DFT results

According to r2SCAN meta-GGA, the (101̄4) surface plane of Ba₆SnNb₄O₁₈ [R3̄m] (terminated by BaO over Ba) has a γ_surf of 1.01 J m⁻².
At the r2SCAN meta-GGA level, the (112) surface of Ba2AgAu3Zn4 [P-4m2] (ending in AuZn over Ba2AgAuZn2) shows a γ_surf of 0.66 J m⁻².
At the r2SCAN meta-GGA level, the (110) surface of V3CrMn4 [P4/mmm] (ending in V3CrMn4 over V3CrMn4) shows a γ_surf of 2.13 J m⁻².
At the r2SCAN meta-GGA level, the (10-12) surface of Mg2CdO3 [P-3m1] (ending in Mg2CdO3 over Mg2CdO3) shows a γ_surf of 0.89 J m⁻².
According to r2SCAN meta-GGA, the (0001) surface of SrPtSbO6 [P312] (ending in half a plane of Sr over 3 O) has a γ_surf of 0.84 J m⁻².
At the r2SCAN meta-GGA level, the (001) surface plane of V₃Mn₂Ru [P4/mmm] (terminated by a half layer of Ru over V) shows a γ_surf of 3.00 J m⁻².
At the r2SCAN meta-GGA level, the (101̄7) surface plane of Ta₄Nb₃ [R3̄m] (terminated by Ta₄Nb₃ over Ta₄Nb₃) shows a γ_surf of 2.42 J m⁻².
At the r2SCAN meta-GGA level, the (010) surface of CePtAl2 [Cmcm] (ending in Ce over 2 Al) shows a γ_surf of 1.15 J m⁻².